Calculated properties

Within r²SCAN+rVV10 with HSE06 band edges, trigonal La₂O₂S(0001) deposited on monoclinic MnPS₃(001) is found to have a valence offset (film less substrate) of 1.01 eV and a conduction offset (film less substrate) of 2.11 eV.
Within r²SCAN+rVV10 with HSE06 band edges, cubic CaF₂(111) deposited on orthorhombic Rb₂S₃(110) is found to have a valence offset (film less substrate) of -5.40 eV and a conduction offset (film less substrate) of 1.70 eV.
cubic AlAs(110) deposited on orthorhombic Al₂TiO₅(010) was studied in r²SCAN+rVV10 with HSE06 band edges, where its valence offset (film less substrate) equals 3.32 eV and its conduction offset (film less substrate) equals 0.583 eV.
cubic GaAs(110) deposited on orthorhombic OsP₂(101), fit 2 was studied in r²SCAN+rVV10 with HSE06 band edges, where its valence offset (film less substrate) equals 0.000698 eV and its conduction offset (film less substrate) equals -0.0703 eV.